{"formula": "the aqueous cleavage of the Si-O bond of Si(CH2NH2)(OH)2-OSiH3 (a cluster model of a low-k film or a silane's monolayer) by HF with H3O⁺", "case": "3 further explicit waters, etchant at 1 mol/L, its parts already together, associative path", "xc": "ωB97M-V/SMD//B3LYP-D4", "remark": "this method missed its lab check; in ωB97M-V/SMD it lies below a neighboring minimum, so is no barrier from that side", "Gibbs energy of the second transition state relative to the separated reactants (H transfer, 25 °C) [kJ/mol]": -41.3}
{"formula": "the aqueous oxidation of the Si-Si bond of SiF3-SiH2SiH3 (a cluster model of silicon) by H2O2", "case": "3 further explicit waters, etchant at 1 mol/L, multistep oxidation", "xc": "ωB97M-V/SMD//B3LYP-D4", "remark": "this method missed its lab check; in ωB97M-V/SMD it lies below a neighboring minimum, so is no barrier from that side", "Gibbs energy of the second transition state relative to the separated reactants (H transfer, 25 °C) [kJ/mol]": 27.8}
{"formula": "Si-Si bond oxidation in an aqueous medium with ClO⁻ as the oxidant (silicon represented by a SiHF2-SiH3 cluster)", "case": "with 3 extra water molecules treated explicitly, 1 mol L⁻¹ etchant, oxidation via a multistep mechanism", "xc": "PBE0-D3(BJ)/SMD//B3LYP-D4", "remark": "this method missed its lab check; no saddle was found, so a constrained structure stands in for it", "Gibbs energy of the second transition state relative to the separated reactants (Si-O forms and Si-O breaks, 25 °C) [kJ/mol]": 38.6}
{"formula": "NH3-assisted hydrolysis of the Si–N bond in the silicon nitride cluster model Si(NHSiH3)2(NH2)-NH2 in aqueous solution", "case": "associative attack at 1 molar etchant, with 3 more water molecules included explicitly", "xc": "ωB97M-V/C-PCM//B3LYP-D4", "remark": "this method missed its lab check; in ωB97M-V/SMD it lies below a neighboring minimum, so is no barrier from that side", "Gibbs energy of the second transition state relative to the separated reactants (2 H transfers, 25 °C) [kJ/mol]": 73.2, "Gibbs energy of the third transition state relative to the separated reactants (Si-N breaks, 25 °C) [kJ/mol]": 10.7}
{"formula": "aqueous cleavage of the Si-O bond of Si(SiH3)3-OH (a cluster model of silicon) by acid hydrolysis with H3O⁺", "case": "associative attack at 1 molar etchant, with 3 more water molecules included explicitly", "xc": "ωB97M-V/SMD//B3LYP-D4", "remark": "this method missed its lab check; no saddle was found, so a constrained structure stands in for it; probably too high, as the hydronium must stay beside the bond", "Gibbs energy of the second transition state relative to the separated reactants (Si-O breaks, 25 °C) [kJ/mol]": 70.3}
{"formula": "aqueous cleavage of the Si-O bond of Si(OH)3-OB(OH)3⁻ (a cluster model of borosilicate glass) by F⁻ with NH4⁺", "case": "1 M pre-complexed etchant, +3 explicit H2O, associative route", "xc": "PBE0-D3(BJ)/SMD//B3LYP-D4", "remark": "this method missed its lab check; in ωB97M-V/SMD it lies below a neighboring minimum, so is no barrier from that side", "Gibbs energy of the second transition state relative to the separated reactants (H transfer, 25 °C) [kJ/mol]": 35.3}
{"formula": "aqueous cleavage of the Si-O bond of Si(OH)F2-OH by two HF", "case": "1 M pre-complexed etchant, +3 explicit H2O, associative route", "xc": "r²SCAN-D4/SMD//B3LYP-D4", "remark": "this method missed its lab check; in ωB97M-V/SMD it lies below a neighboring minimum, so is no barrier from that side", "Gibbs energy of the second transition state relative to the separated reactants (H transfer, 25 °C) [kJ/mol]": 0.5}
{"formula": "aqueous cleavage of the Si-Sb bond of SiH2(OH)-SbH2 (a cluster model of antimony-doped silicon) by acid hydrolysis with H3O⁺", "case": "associative attack at 1 molar etchant, with 3 more water molecules included explicitly", "xc": "DLPNO-CCSD(T)/CBS//B3LYP-D4 plus ωB97M-V/SMD solvation", "remark": "this method missed its lab check; no saddle was found, so a constrained structure stands in for it; probably too high, as the hydronium must stay beside the bond", "Gibbs energy of the second transition state relative to the separated reactants (Si-O forms, 25 °C) [kJ/mol]": 100.1}
{"formula": "the aqueous cleavage of the W-O bond of WO2(OH)-OWO2OH (a cluster model of WO3) by HF", "case": "1 further explicit water, etchant at 1 mol/L, a path on which the metal first binds the new group", "xc": "LC-ωPBE-D3(BJ)/SMD//B3LYP-D4", "remark": "this method missed its lab check; the vibrations don't confirm a saddle; includes the metal's uptake of water; the metal may hold too few waters; forms with a further bridge, which can be much lower, were left out", "Gibbs energy of the second transition state relative to the separated reactants (W-O breaks, 25 °C) [kJ/mol]": 15.6}
{"formula": "aqueous cleavage of the Si-O bond of Si(CH2Cl)(CH3)2-OSiH3 (a cluster model of a silylated oxide or low-k film) by water", "case": "extra explicit H2O: 3, medium: pure water, mechanism: associative", "xc": "r²SCAN-D4/SMD//B3LYP-D4", "remark": "this method missed its lab check; in ωB97M-V/SMD it lies below a neighboring minimum, so is no barrier from that side", "Gibbs energy of the second transition state relative to the separated reactants (H transfer, 25 °C) [kJ/mol]": 109.5}
{"formula": "Si–N bond-breaking reaction of Si(NH2)2(OH)-N(SiH3)2 (a cluster representing silicon nitride) with HF and HCl in water", "case": "1 M pre-complexed etchant, +3 explicit H2O, associative route", "xc": "ωB97M-V/C-PCM//B3LYP-D4", "remark": "this method missed its lab check; in ωB97M-V/SMD it lies below a neighboring minimum, so is no barrier from that side", "Gibbs energy of the second transition state relative to the separated reactants (H transfer, 25 °C) [kJ/mol]": -47.7, "Gibbs energy of the fourth transition state relative to the separated reactants (H transfer, 25 °C) [kJ/mol]": -81.1}
{"formula": "the aqueous cleavage of the Si-Cl bond of Si(SiH3)3-Cl (a cluster model of silicon after a halogen's etch) by HF2⁻", "case": "3 further explicit waters, etchant at 1 mol/L, associative path", "xc": "r²SCAN-D4/SMD//B3LYP-D4", "remark": "this method missed its lab check; no saddle was found, so a constrained structure stands in for it", "Gibbs energy of the second transition state relative to the separated reactants (Si-Cl breaks, 25 °C) [kJ/mol]": -7.1}
{"formula": "OH⁻-induced splitting of Si(OH)F2-OSiH3 (SiO2 model cluster) at its Si–O bond under aqueous conditions", "case": "associative attack at 1 molar etchant, with 4 more water molecules included explicitly", "xc": "PBE0-D3(BJ)/SMD//B3LYP-D4", "remark": "this method missed its lab check; in ωB97M-V/SMD it lies below a neighboring minimum, so is no barrier from that side", "Gibbs energy of the second transition state relative to the separated reactants (2 H transfers, 25 °C) [kJ/mol]": 5.8}
{"formula": "aqueous cleavage of the Si-O bond of Si(CH3)2-O in the ring Si(CH3)2O(SiH2O) (a cluster model of a low-k organosilicate) by HF with H3O⁺", "case": "1 M pre-complexed etchant, +3 explicit H2O, associative route", "xc": "LC-ωPBE-D3(BJ)/SMD//B3LYP-D4", "remark": "this method missed its lab check; in ωB97M-V/SMD it lies below a neighboring minimum, so is no barrier from that side", "Gibbs energy of the second transition state relative to the separated reactants (H transfer, 25 °C) [kJ/mol]": 35.1}
{"formula": "aqueous cleavage of the Ti-N bond of Ti(OH)3-NHTi(OH)3 (a cluster model of the oxidised surface of a nitride of Ti) by acetic acid", "case": "explicit solvation by 3 further H2O, 1 mol dm⁻³ etchant, mechanism in which the metal first coordinates the new ligand", "xc": "ωB97M-V/C-PCM//B3LYP-D4", "remark": "this method missed its lab check; no saddle was found, so a constrained structure stands in for it; includes the metal's uptake of water; the metal may hold too few waters; forms with a further bridge, which can be much lower, were left out", "Gibbs energy of the second transition state relative to the separated reactants (Ti-N breaks, 25 °C) [kJ/mol]": -36.9}
{"formula": "Hf–N bond-breaking reaction of Hf(OH)3-NHHf(OH)3 (a cluster representing an oxidized hafnium nitride surface) with F⁻ in water", "case": "explicit solvation by 3 further H2O, 1 mol dm⁻³ etchant, mechanism in which the metal first coordinates the new ligand", "xc": "ωB97M-V/C-PCM//B3LYP-D4", "remark": "this method missed its lab check; includes the metal's uptake of water; the metal may hold too few waters; forms with a further bridge, which can be much lower, were left out", "Gibbs energy of the second transition state relative to the separated reactants (Hf-N breaks, 25 °C) [kJ/mol]": -187.9}
{"formula": "aqueous cleavage of the Si-N bond of Si(SiH3)3-NHSiH3 (a cluster model of silicon-rich nitride) by acid hydrolysis with H3O⁺", "case": "associative attack at 1 molar etchant, with 3 more water molecules included explicitly", "xc": "PBE0-D3(BJ)/SMD//B3LYP-D4", "remark": "this method missed its lab check; in ωB97M-V/SMD it lies below a neighboring minimum, so is no barrier from that side", "Gibbs energy of the second transition state relative to the separated reactants (Si-N breaks and H transfer, 25 °C) [kJ/mol]": 31.5}
{"formula": "the aqueous cleavage of the Si-Si bond of SiF-Si at a corner of a ten-atom cage cut from silicon and capped with H, as on a (111) face (a cluster model of silicon) by HF2⁻ with NH4⁺", "case": "3 further explicit waters, etchant at 1 mol/L, its parts already together, associative path", "xc": "ωB97M-V/C-PCM//B3LYP-D4", "remark": "this method missed its lab check; no saddle was found, so a constrained structure stands in for it", "Gibbs energy of the second transition state relative to the separated reactants (Si-Si breaks, 25 °C) [kJ/mol]": 93.9}
{"formula": "In–As bond scission in In(OH)2(H2O)-AsH2, a molecular model of InAs, via acidic hydrolysis with H3O⁺ in water", "case": "microsolvated with 1 extra H2O, 1 mol·L⁻¹ etchant, hydrolysis mechanism", "xc": "ωB97M-V/C-PCM//B3LYP-D4", "remark": "this method missed its lab check; in ωB97M-V/SMD it lies below a neighboring minimum, so is no barrier from that side; includes the metal's uptake of water; the metal may hold too few waters; with so few waters the separated reactants lie too high, so the etchant seems too reactive", "Gibbs energy of the second transition state relative to the separated reactants (In-As breaks, 25 °C) [kJ/mol]": 2.0}
{"formula": "the aqueous cleavage of the Ge-O bond of Ge(OH)3-OSiH3 (a cluster model of SiGe's oxide) by OH⁻", "case": "6 further explicit waters, etchant at 1 mol/L, associative path", "xc": "r²SCAN-D4/SMD//B3LYP-D4", "remark": "this method missed its lab check; in ωB97M-V/SMD it lies below a neighboring minimum, so is no barrier from that side", "Gibbs energy of the second transition state relative to the separated reactants (H transfer, 25 °C) [kJ/mol]": -6.1}
{"formula": "Si-Si bond cleavage in Si(SiH3)F2-SiH3 (a cluster model of silicon) by OH⁻ in aqueous solution", "case": "associative attack at 1 molar etchant, with 6 more water molecules included explicitly", "xc": "ωB97M-V/C-PCM//B3LYP-D4", "remark": "this method missed its lab check; the vibrations don't confirm a saddle", "Gibbs energy of the second transition state relative to the separated reactants (Si-Si breaks, 25 °C) [kJ/mol]": -15.3}
{"formula": "aqueous cleavage of the Si-Ge bond of Si(OH)-Ge at a corner of a ten-atom cage cut from silicon and capped with H, as on a (111) face, with Si elsewhere (a cluster model of SiGe) by F⁻", "case": "associative attack at 1 molar etchant, with 3 more water molecules included explicitly", "xc": "LC-ωPBE-D3(BJ)/SMD//B3LYP-D4", "remark": "this method missed its lab check; no saddle was found, so a constrained structure stands in for it", "Gibbs energy of the second transition state relative to the separated reactants (Si-Ge breaks, 25 °C) [kJ/mol]": 69.3}
{"formula": "aqueous cleavage of the Si-O bond of Si(OH)3-OB(OH)3⁻ (a cluster model of borosilicate glass) by water (helped by NH3)", "case": "associative attack at 1 molar etchant, with 3 more water molecules included explicitly", "xc": "ωB97M-V/C-PCM//B3LYP-D4", "remark": "this method missed its lab check; in ωB97M-V/SMD it lies below a neighboring minimum, so is no barrier from that side", "Gibbs energy of the second transition state relative to the separated reactants (H transfer, 25 °C) [kJ/mol]": 50.8}
{"formula": "Si–Ge bond scission in SiH2(OH)-GeH3, a molecular model of SiGe, via acidic hydrolysis with H3O⁺ in water", "case": "reactants plus 3 explicit H2O, etchant conc. 1 M, direct non-adduct route", "xc": "PBE0-D3(BJ)/SMD//B3LYP-D4", "remark": "this method missed its lab check; in ωB97M-V/SMD it lies below a neighboring minimum, so is no barrier from that side; probably too high, as the hydronium must stay beside the bond", "Gibbs energy of the second transition state relative to the separated reactants (2 H transfers, 25 °C) [kJ/mol]": 101.3}
{"formula": "the aqueous cleavage of the Si-O bond of Si(CH3)2-O in the ring Si(CH3)2O(SiH2O)3 (a cluster model of a low-k organosilicate) by HF2⁻", "case": "3 further explicit waters, etchant at 1 mol/L, associative path", "xc": "ωB97M-V/C-PCM//B3LYP-D4", "remark": "this method missed its lab check; in ωB97M-V/SMD it lies below a neighboring minimum, so is no barrier from that side", "Gibbs energy of the second transition state relative to the separated reactants (Si-O breaks and H transfer, 25 °C) [kJ/mol]": 73.4}
{"formula": "Zn(OH)(H2O)2-SH + Br2 reaction in water (Zn–S bond oxidation, cluster model of ZnS)", "case": "with 3 extra water molecules treated explicitly, 1 mol L⁻¹ etchant, oxidation via a multistep mechanism", "xc": "ωB97M-V/C-PCM//B3LYP-D4", "remark": "this method missed its lab check; in ωB97M-V/SMD it lies below a neighboring minimum, so is no barrier from that side; includes the metal's uptake of water; the metal may hold too few waters", "Gibbs energy of the second transition state relative to the separated reactants (Br-Br breaks and 2 H transfers, 25 °C) [kJ/mol]": -36.6}
{"formula": "cleavage of Si-O in Si(CF3)(OH)2-OSiH3 by HF in water, Si(CF3)(OH)2-OSiH3 being a cluster model of either a low-k film or a silane monolayer", "case": "associative attack at 1 molar etchant, with 3 more water molecules included explicitly", "xc": "PBE0-D3(BJ)/SMD//B3LYP-D4", "remark": "this method missed its lab check; in ωB97M-V/SMD it lies below a neighboring minimum, so is no barrier from that side", "Gibbs energy of the second transition state relative to the separated reactants (H transfer, 25 °C) [kJ/mol]": 28.6, "Gibbs energy of the third transition state relative to the separated reactants (Si-O breaks, 25 °C) [kJ/mol]": 32.5}
{"formula": "aqueous-phase Ga–O bond scission by HF + H3O⁺ in the Ga2O3 model cluster GaCl2(H2O)-OGa(OH)2(H2O)", "case": "3 extra explicit H2O, [preassociated etchant] = 1 M, via initial coordination of the entering group to the metal", "xc": "ωB97M-V/SMD//B3LYP-D4", "remark": "this method missed its lab check; no saddle was found, so a constrained structure stands in for it; includes the metal's uptake of water; the metal may hold too few waters; forms with a further bridge, which can be much lower, were left out", "Gibbs energy of the second transition state relative to the separated reactants (Ga-O breaks, 25 °C) [kJ/mol]": -32.8}
{"formula": "H2O2-mediated Sc–O bond scission in the Sc2O3 model cluster ScF2(H2O)-OSc(OH)2(H2O) in water without cleavage of the etchant's O–O bond", "case": "explicit solvation by 3 further H2O, 1 mol dm⁻³ etchant, mechanism in which the metal first coordinates the new ligand", "xc": "ωB97M-V/SMD//B3LYP-D4", "remark": "this method missed its lab check; in ωB97M-V/SMD it lies below a neighboring minimum, so is no barrier from that side; includes the metal's uptake of water; the metal may hold too few waters; forms with a further bridge, which can be much lower, were left out", "Gibbs energy of the second transition state relative to the separated reactants (H transfer, 25 °C) [kJ/mol]": -91.3, "Gibbs energy of the third transition state relative to the separated reactants (H transfer, 25 °C) [kJ/mol]": -98.5}
{"formula": "the aqueous cleavage of the Al-P bond of Al(OH)2(H2O)-PH2 (a cluster model of AlP) by OH⁻", "case": "3 further explicit waters, etchant at 1 mol/L, hydrolysis", "xc": "LC-ωPBE-D3(BJ)/SMD//B3LYP-D4", "remark": "this method missed its lab check; in ωB97M-V/SMD it lies below a neighboring minimum, so is no barrier from that side; includes the metal's uptake of water; the metal may hold too few waters", "Gibbs energy of the second transition state relative to the separated reactants (H transfer, 25 °C) [kJ/mol]": -50.3}
{"formula": "the aqueous oxidation of the Si-Si bond of Si(OH)3-SiH2OH (a cluster model of silicon) by H2O2", "case": "3 further explicit waters, etchant at 1 mol/L, multistep oxidation", "xc": "ωB97M-V/C-PCM//B3LYP-D4", "remark": "this method missed its lab check; in ωB97M-V/SMD it lies below a neighboring minimum, so is no barrier from that side", "Gibbs energy of the second transition state relative to the separated reactants (H transfer, 25 °C) [kJ/mol]": 61.6}
{"formula": "Si–O bond cleavage in the low-k organosilicate cluster model Si(CH3)(OH)2–OSi(OH)3 by two HF molecules in aqueous solution", "case": "1 M pre-complexed etchant, +3 explicit H2O, associative route", "xc": "r²SCAN-D4/SMD//B3LYP-D4", "remark": "this method missed its lab check; in ωB97M-V/SMD it lies below a neighboring minimum, so is no barrier from that side", "Gibbs energy of the second transition state relative to the separated reactants (Si-O breaks and 2 H transfers, 25 °C) [kJ/mol]": 41.4}